Computed values

DFT (PBEsol) run on Ti5SiO12 in P1 finished: mean distance from Ti to its 4 nearest neighbours = 1.808 Å
HSE06 hybrid DFT run on Cu₄GeS₈TiZn₂ in Pm finished: mean distance from Ti to its 4 nearest neighbours = 2.273 Å, mean distance from Ge to its 4 nearest neighbours = 2.237 Å